DFT results

Within DFT-LDA, neutral V_In (next to 2 Ge and 4 S) in In4GeS3 (space group I4/mmm, tetragonal) (32-atom supercell, elemental reference states) (remark: doubtful: it includes the strain energy of another functional's geometry) is found to have a formation energy of 1.3 eV.